Calculated properties

According to scalar-relativistic r2SCAN, an isolated system of one neutral technetium atom and one neutral osmium atom (in the lowest electronic state located) has an E(next) − E(lowest) for the electron configurations found at R = 1.4 Å of 0.81 eV, an E(next) − E(lowest) for the electron configurations found at R = 1.5 Å of 0.83 eV, an E(next) − E(lowest) for the electron configurations found at R = 1.6 Å of 0.70 eV, an E(next) − E(lowest) for the electron configurations found at R = 1.8 Å of 0.55 eV and an E(next) − E(lowest) for the electron configurations found at R = 2 Å of 0.46 eV. At the r2SCAN+rVV10 level, tricarbonyl(trimethylenemethane)ruthenium adsorbed on a full inhibitor layer of diethyl sulfide (bound by Et2S → C4H9S* + ½ H2; 2.7 per nm²) on bare Cu(111) (1.48 nm² cell) shows a closest approach of the molecule's Ru to any inhibitor H atom of 3.31 Å, a vertical position of the precursor's Ru atom relative to the topmost non-hydrogen atom of the unperturbed layer, positive above of 3.4 Å and a net Bader charge of the adsorbed molecule of -0.02 e. According to ωB97M-V//ωB97X-D3(BJ), gaseous TiS (name: titanium monosulfide) (remark: not checked against measurements) has an ionisation energy (vertical) of 7.05 eV, an adiabatic ionization energy (AIE) of 7.02 eV and a VEA of 1.42 eV. According to a collision-limit estimate on ωB97M(2)//PBE0-D3(BJ), the gas-phase reaction AsEtCl2 → AsCl2 + Et (remark: not checked against measurements) has an upper limit of log10 k∞ (k∞ in s⁻¹) at 200 °C of -9.1, an upper limit of log10 k∞ (k∞ in s⁻¹) at 300 °C of -4.1 and an upper limit of log10 k∞ (k∞ in s⁻¹) at 400 °C of -0.6. At the r2SCAN + harmonic transition-state theory level, $\mathrm{Cl_{i}}$ diffusion in platinum [Fm$\bar{3}$m, cubic] (remark: not checked against measurements; run without spin, though r2SCAN would give the crystal moments; the small cell strains the interstitial, raising its energy; the small cell strains the saddle, raising its energy; most of the impurity would be trapped at vacancies, so a measured diffusivity would be lower) shows a common logarithm of the diffusion constant in m² s⁻¹ at 100 °C of -19.8, a common logarithm of the diffusion constant in m² s⁻¹ at 400 °C of -13.8, a common logarithm of the diffusion constant in m² s⁻¹ at 800 °C of -11.0, an activation energy for diffusion from the Arrhenius slope at 400 °C of 1.00 eV and a log₁₀[D₀/(m² s⁻¹)] at 400 °C of -6.3. At the DFT-PBEsol level, La2Zn5Pb [Cmcm] (r2SCAN structure, axes a < c < b) shows a ρλ along the a axis at constant λ of 18.9 ×10⁻¹⁶ Ω m², a resistivity–mean free path product for transport along b, constant-λ approximation of 39.4 ×10⁻¹⁶ Ω m², a (ρ₀λ)_c, constant mean free path of 28.0 ×10⁻¹⁶ Ω m² and a constant-mean-free-path ρλ (harmonic mean over the three principal axes) of 26.3 ×10⁻¹⁶ Ω m². At the HSE06 on r2SCAN+rVV10 geometries level, Ca-Ge codoped zincblende GaN with 8.33% and 8.33% of the cations replaced, respectively (fully relaxed, single Ga$_{40}$Ca$_{4}$Ge$_{4}$N$_{48}$ SQS) (remark: not checked against measurements) shows a VBM relative to wurtzite, aligned at the anions of 0.13 eV and a lowest unoccupied level relative to that of the wurtzite phase, aligned at the anions of -0.08 eV. At the PBEsol (partly with r2SCAN force constants) + T-matrix and Boltzmann transport level, a palladium substitutional on carbon ($\mathrm{Pd_{C}}$) in 3C-carborundum [F$\bar{4}$3m, cubic] (charge +2, defect conc. 1E20 cm-3, w/o free-carrier scattering) (remark: the same calculation in r2SCAN missed its lab check on dopants that give free carriers; the defect's scattering is probably a little low; may not be converged in the phonon mesh; from a small supercell, whose images affect the defect strongly) shows a lattice contribution to the thermal conductivity at 200 K of 231 W/m-K, a lattice contribution to the thermal conductivity at 400 K of 155 W/m-K and a lattice contribution to the thermal conductivity at 600 K of 116 W/m-K.